hexafluoroacetylacetone (enol) adsorbed on a free sheet of graphene (molecular adsorption, coverage 0.77 nm⁻²) was studied in r²SCAN+rVV10, where its shortest nonbonded distance from adsorbate F to surface C equals 3.04 Å.